Computed values

We ran RPBE on Ni on the Al site at the coincidence interface between RuAl(110) and Ti-terminated TiN(111) (interfacial solute density of one atom per 1.64 nm², 13:21 surface cells in coincidence at 11.3°, TiN side strained by 1.7% and -1.2%) (remark: not checked against measurements; an idealized interface, with no sites tried inside the TiN) and found that its segregation energy at the most stable site, relative to a substitutional site in bulk RuAl (negative = favorable segregation) is -0.37 eV.